Simulation summary

1. low-density amorphous InGaZnO4 (5.24 g/cm³), H atom (neighbours Zn at 1.59 Å (which has 3 O), Zn at 1.71 Å (3 O); nearest O at 2.67 and 2.88 Å) at interstitial H (charge -1; as H on metal; nearest metals Zn at 1.6 Å, Zn at 1.7 Å, In at 3.3 Å, Zn at 3.4 Å and Zn at 3.4 Å): LAK on r2SCAN geometries (remark: such values missed their lab check, which had only other elements; a learned potential made the glass; usually not the lowest form at this charge) C_Q(²H) 0.081 MHz, η (EFG) 0.30